Computed values

| Formula | Symmetry | System | Functional | Result |
|---|---|---|---|---|
| Ti4N3 | Cmmm | - | linear response in r2SCAN | λ 0.46 |
| K3Pb5ThF17 | Pmc21 | element: F | PET-MAD, harmonic, on a structure that the potential relaxed and DFT didn't | frequency of the softest zone-centre optic mode with a machine-learning interatomic potential (negative when imaginary) -40 1/cm; ω_max(Γ) (MLIP, no LO-TO splitting) 456 1/cm; lowest vibrational wavenumber among modes that double the unit cell (machine-learned force field, negative when imaginary) -56 1/cm; MLIP minimum phonon frequency ω_min (negative if imaginary, otherwise 0) -56 1/cm; maximum phonon frequency (machine-learning potential) 466 1/cm |
| SrCu3Ge4O12 | Im-3 | - | r2SCAN+U | theoretical smallest direct band-gap energy E_g,dir 2.76 eV |
| Mn5FeAs4 | I222 | - | r2SCAN meta-GGA | ρ_calc 5.17 g/cm³; cohesive energy (E_coh) 3.54 eV per atom |